Calculated properties

Calculations on bis(ethylcyclopentadienyl)ruthenium adsorbed on a full inhibitor layer of (diethylamino)trimethylsilane (bound by SiMe3(NEt2) + H* → SiC3H9* + C4H11N; 0.7 per nm²) on SiOCH, modeled as methylated amorphous SiO2 with 2.8 Si-CH3 and 1.4 OH per nm² (A = 1.45 nm² per cell) with ωB97M-V//r2SCAN+rVV10 (remark: not checked against measurements; one patch of a glass that a learned potential made; the slab may have a lower form) yield an adsorption energy for molecular (undissociated) adsorption, negative if favorable of -0.87 eV.
With r²SCAN, we obtain for an interstitial B atom at the 3C-SiC(111)/tetragonal MoSi2(110) coincidence interface with Si termination on the SiC side (A = 0.71 nm² per solute, coincidence lattice of 4:9 surface meshes, azimuthal rotation 0.1°, SiC strained by -2% and -2.3%) (remark: not checked against measurements; an idealized interface, with no sites tried inside the SiC; a lower, rearranged form isn't counted; includes a transfer of charge that parted faces wouldn't have) an E_seg^FS, interstitial solute from bulk MoSi2 to the SiC fracture surface (negative = bound) of -3.17 eV.
With one-shot HSE06 on r2SCAN+rVV10 orbitals and geometries, we obtain for an unsupported 6-cation-layer (010) slab cleaved from ferroelectric o-ZrO2 (Pca21) (polar axis along c, 1 NH3 adsorbed on each surface per 27 Å² cell) (remark: not checked against measurements; sensitive to the arrangement of H) a shift in bulk-based ionization potential from the bare-slab value (averaged over both surfaces) of -1.99 eV.
Calculations on a single gas-phase pair of neutral Ru and Au atoms (spin-polarized (unrestricted), lowest state found) with scalar-relativistic r2SCAN yield a twice the total spin projection (2S_z) at 1 Å of 3, a twice the total spin projection (2S_z) at 1.1 Å of 3, a twice the total spin projection (2S_z) at 1.2 Å of 3, a twice the total spin projection (2S_z) at 1.3 Å of 3, a twice the total spin projection (2S_z) at 1.4 Å of 3 and a twice the total spin projection (2S_z) at 1.5 Å of 3.
With DFT-LDA, we obtain for Pca2₁ HfO2 with 3.12% Mg on cation sites, compensated by vacancies on 1.56% of O sites (film constrained in plane to the (001) net of the polar phase, biaxially strained by 0%, own lowest-energy orientation, alloy modeled by one Hf31MgO63 SQS) (remark: not checked against measurements) a pseudocubic short-axis length of 4.975 Å, a second-longest pseudocubic lattice parameter of 5.008 Å and a longest edge of the pseudocubic cell of 5.174 Å.
Calculations on a vacancy of Si next to interstitial H in HfSiO4 in I41/amd (charge -3, C1 but nearly Cs symmetry, local vibrational mode: the only one, mainly a stretch of O-H) with r²SCAN (remark: the neighbours' giving way would lower it by roughly 1%) yield a v = 0 → 1 transition wavenumber in this mode's one-dimensional anharmonic potential of 3202 1/cm, a ν_anh(0→2) of 6153 1/cm, an anharmonic fundamental ν01 after H → D isotopic substitution of 2381 1/cm, an anharmonic H/D frequency ratio of 1.345 and a (ν_anh − ν_harm)/ν_harm of -6.7 %.
With r2SCAN+rVV10//rev-vdW-DF2, we obtain for the reaction Al(acac)(CH3)2* → Al(acac)(CH3)* + CH3* on Al/Ir-terminated IrAl(110) (acac: acetylacetonate) (remark: the same calculation in rev-vdW-DF2 missed its lab check; a bond is so stretched that an adsorbate may be little more than its pieces) an Ea from the adsorbed reactant of 0.21 eV.
With ωB97M-V//r2SCAN+rVV10, we obtain for N,N'-diisopropylformamidine adsorbed on hydroxylated α-Al2O3(0001), with 15.3 bridging OH per nm² (associative (non-dissociative) adsorption at 0.73 nm⁻²) (remark: not checked against measurements) an E_ads (negative for stable adsorption) of -1.06 eV.
Calculations on the gas-phase dissociation GeCl2(NH2)⁻ → GeCl2 + NH2⁻ with ωB97M-V//ωB97X-D3(BJ) (remark: not checked against measurements) yield a dissociation energy at 0 K of 4.04 eV.
With r2SCAN+rVV10, we obtain for polar orthorhombic (Pca21) HfO2 with uncompensated vacancies on 6.25% of the O sites (stress-free, Hf32O60 cell) a calculated density of 10.557 g/cc and an effective frequency of the polar lattice vibrations of 317 1/cm.
With B2GP-PLYP-D3(BJ)//ωB97X-D3(BJ), we obtain for the gas-phase dissociative electron attachment e⁻ + Si2Me6 → SiMe2(SiMe3)⁻ + CH3 (remark: not checked against measurements) a thermodynamic threshold energy at 0 K of 2.61 eV.
With r2SCAN+rVV10//rev-vdW-DF2, we obtain for SiHN(C(CH3)(NCH(CH3)2))(CH(CH3)2)* → iPr-amd* + SiH* on the Si-terminated CoSi2(111) surface (iPr-amd: N,N'-diisopropylacetamidinate) (remark: not checked against measurements) a ΔE_rxn (species adsorbed separately) of -0.47 eV.
With rev-vdW-DF2 on r2SCAN+rVV10 geometries, we obtain for single In atom on freestanding graphene with a divacancy whose 4 edge carbons each bind a single H (remark: not checked against measurements) an energy barrier for passing through the monolayer from the landing site of 3.42 eV.
With PBEsol on r2SCAN geometries, we obtain for Pt_i in Ti5Si3 (pentatitanium trisilicide) in P6_3/mcm (remark: not checked against measurements; a lower electronic state may exist) a heat of solution of Pt from bulk platinum of 0.24 eV.
With PBE0-D3(BJ)//ωB97X-D3(BJ), we obtain for the gas-phase abstraction Ir(MeCp)(chd) + NH2 → Ir(cyclo[CH2CHCHCHCHCH])(MeCp) + NH3 (chd: 1,3-cyclohexadiene) (remark: the same calculation in ωB97M-V missed its lab check on activation energies) an enthalpy of activation at 298 K (doublet pathway, from separated reactants) of -1.4 kJ/mol.
Calculations on CaPt5 in P6/mmm (crystal structure from r2SCAN) with r²SCAN yield a mean Fermi velocity vF of 6.23 ×10⁵ m/s.
With HSE06-D3(BJ)//r2SCAN+rVV10 with a CCSD(T) cluster correction, we obtain for the etch step (*Si)2(*SiF)Si• + XeF2(g) → (*Si)2(*SiF)SiF + XeF(g) (the dangling bond taking F from XeF2) on Si(100)-(2×1), with one F on each dimer atom (1.18 nm² cell) (remark: this method missed its lab check on barriers; no saddle was found; semilocal DFT tends to lower or remove radicals' barriers; the barrier from the intact adsorbed state is unknown) an overall activation barrier including desorption (largest uphill energy difference from any state to a later one) of 0.12 eV.
Calculations on an O atom (bonded to 2 Ga and 1 Zn at 1.82 to 1.99 Å) in amorphous InGaZnO4 (defect-free quenched configuration #1) with HSE06 on r2SCAN geometries (remark: such values missed their lab check; a learned potential made the glass) yield a ¹⁷O quadrupole coupling C_Q (eQV_zz/h) of 5.55 MHz.
Calculations on the elementary step Al(C2H5)3Cl* + RuCl3* → Al(C2H5)2Cl* + Ru(C2H5)Cl3* on Al-terminated RuAl(100) with r2SCAN+rVV10//rev-vdW-DF2 (remark: the same calculation in rev-vdW-DF2 missed its lab check; a pose with a barely broken bond is lower; a bond is so stretched that an adsorbate may be little more than its pieces; close to its periodic image, so may depend on the cell's size; the barrier may be far too high, as the path may not begin at the reactant's lowest pose; only an estimate, as no saddle converged) yield an Ea relative to separately adsorbed reactants of 0.78 eV.
With HSE06-D3(BJ)//r2SCAN+rVV10, we obtain for the reaction Zn* + 2 Cl* + CO(g) → Zn vacancy + ZnCl2(CO)(g) at a top Zn atom (originally bonded to 4 Cl) on δ-ZnCl2(100) surface (surface area of 1.82 nm² per cell) (remark: not checked against measurements) an overall ΔE per removed atom of 2.43 eV.
With r²SCAN, we obtain for W_i in IrO2 (iridium dioxide) in P4_2/mnm (remark: not checked against measurements; it pushes an atom of Ir off its site) a heat of solution of W from bulk tungsten of 2.44 eV.
Calculations on an excess Cu atom in borophosphosilicate glass with B/Si = 3/14 and P/Si = 2/14 (charge: +1, configurational average over supercells) with r²SCAN (remark: not checked against measurements; the glass is a bond-switching model; a lower path may be missing) yield a migration energy barrier to a distance of 10 Å, referenced to the lowest site of 1.72 eV.
With ωB97M-V//ωB97X-D3(BJ), we obtain for gaseous AlCl (name: aluminium monochloride) a cation relaxation energy (E_relaxed − E_neutral geometry) of -0.10 eV.
With r2SCAN-D4//PBE0-D3(BJ), we obtain for the gas-phase reaction Zn(NMe2)(OiPr) → Zn(OiPr) + NMe2 (remark: not checked against measurements) a bond dissociation energy at 298 K (as an enthalpy) of 257.2 kJ/mol.
Calculations on N_i in bixbyite indium sesquioxide in Ia-3 (charge +3, C2 symmetry, local vibrational mode: the 3rd highest of 3) with PBEsol at r2SCAN's lattice (remark: its lab check passed, but had no case like this) yield a harm. freq. of 851 1/cm.
With r2SCAN+rVV10, we obtain for Al_N in free-standing monolayer h-BN (remark: the same atoms are lower as another defect; depends on the cell's size; a lower bound, as the guest's own compounds aren't counted; not checked against measurements) a formation energy of the neutral defect under B-rich conditions, with μ_Al referenced to fcc Al of 6.67 eV and a formation energy of the neutral defect under N-rich conditions, with μ_Al referenced to fcc Al of 9.36 eV.
With PW6B95-D3(BJ)//ωB97X-D3(BJ), we obtain for the initial complex formed between InF3 and HCl in the gas phase before protolytic cleavage to InClF2 and HF (S = 0) (remark: not checked against measurements) a H_rel (298 K, separated reactants as zero) of -46.7 kJ/mol.
With r2SCAN on r2SCAN+rVV10 geometries, we obtain for an N atom (in C6H23HfN6Ti; bonded to H, Ti and Hf; donating an H bond to N) of the adsorbed product of the step Hf-N-H* + Ti(NMe2)4 → Hf-N-Ti(NMe2)3* + HNMe2 (earlier: HfCl4 binds at N-H and loses Cl as HCl, then NH3 replaces the grafted group's Cl with NH2, releasing HCl (three times)) on β-Si3N4(0001) surface with 6.0 NH2 and 6.0 NH groups per nm² (areal coverage of 0.67 per square nanometer) (remark: the product may have lower forms) a ground-state Bader charge of N of -1.50 e, a q_Bader(N) with the core hole (hole charge included) of -1.33 e and an adsorbate's uptake of Bader electrons in response to core ionisation (overstates the charge transfer) of 0.19.
Calculations on substitutional defect F_S in an unsupported 1T-ZrS2 sheet one monolayer thick with rev-vdW-DF2 (remark: depends on the cell's size; not checked against measurements) yield a formation energy of the neutral defect, referenced to F2 gas and α-S of -2.36 eV.
With scalar-relativistic PBE0, we obtain for a single gas-phase pair of neutral Cu and Bi atoms (ΔE = E_pair − ΣE_atom, lowest electronic state identified) (remark: not checked against measurements; lacks spin-orbit coupling, which matters here) an interaction energy at a separation of 1.1 Å of 126.2 eV, an interaction energy at a separation of 1.2 Å of 79.31 eV, an interaction energy at a separation of 1.3 Å of 50.29 eV, an interaction energy at a separation of 1.4 Å of 31.67 eV, an interaction energy at a separation of 1.5 Å of 19.66 eV and an interaction energy at a separation of 1.6 Å of 11.88 eV.
With RPBE//r2SCAN+rVV10, we obtain for the reaction Ga(NMe2)3* → Ga vacancy + Ga(NMe2)3(g) at a top Ga atom (originally bonded to 3 F and 2 O) on F-terminated β-Ga2O3(010) (11.6 F/nm²) (surface area of 1.37 nm² per cell) (remark: not checked against measurements; a state may be metastable; the surface is metastable, as it has a lower form) an etch product desorption energy of 2.47 eV.
With CCSD(T)//ωB97X-D3(BJ), we obtain for the gas-phase dissociative electron attachment e⁻ + Au(CNMe) → Au + CNMe⁻ (as loosely held pieces) (CNMe: methyl isocyanide) (remark: not checked against measurements) a thermodynamic threshold energy at 0 K of 1.13 eV.